Simulation summary

Within PBEsol, the (100) surface of YFePdSi2 (space group I-4m2, tetragonal) (11.8 Å slab) is found to have a magnetization M of 0.08 μB per atom.
A (001)-oriented film of Fe2Pd6Ag (~8 Å thick, indexed on the ordered crystal's axes) was studied in rev-vdW-DF2, where its magnetization M equals 0.96 μB per atom.
DyIr2Si2 (space group I4/mmm, tetragonal) was studied in r2SCAN+SOC, where its magnetization M equals 0.94 μB per atom.
Within PBEsol, the (100) surface of Rb2NaMnF6 (space group I4/mmm, tetragonal) (5.9 Å slab) is found to have a magnetization M of 0.40 μB per atom.